With r2SCAN+rVV10, we obtain for the PtCuZn<sub>2</sub> (112) surface in I4/mmm, no. 139 a work function of 4.90 eV.